Computed values

crystal, symmetry, system, method, remark, result
LiZrPtGa, F-43m, -, DFT (PBEsol), -, static k value 25.0
kesterite-type Cu2ZnGeTe4, -, -0.5% biaxial strain in the (110) plane, HISS, -, V/N 27.0 Å³ per atom
MgLu2CoO6, "R-3, #148", -, DFT (PBEsol), -, DOS near EF (about ±0.2 eV) 0.501 states/eV per atom; DOS spin polarization near EF -98.87 %; max. atomic spin moment ms 0.731 μB
gamma-TaNO, -, -2.4% biaxial strain in the (001) plane, CHGNet 0.3.0+D3(BJ) (machine-learned potential), -, strain energy 17.74 meV per atom; avg. in-plane stress (+ = tension) -9.126 GPa
Co3Ag2Ni3, P3m1, -, DFT (PBEsol), -, E_f 0.18 eV/atom
ZrSnSe4, "C2/m, #12", -, rVV10, -, wavenumber of the lowest-lying optical phonon at the Brillouin zone centre (negative if imaginary) 24.38 cm^-1
RhB, P-6m2, -, DFT (r2SCAN), without LO-TO splitting, highest phonon wavenumber at q = 0 (without LO–TO splitting) 517 cm^-1
Hg8SeTe7, P3m1, -, DFT (r2SCAN), -, wavenumber of the lowest-lying optical phonon at the Brillouin zone centre (negative if imaginary) 11.81 cm^-1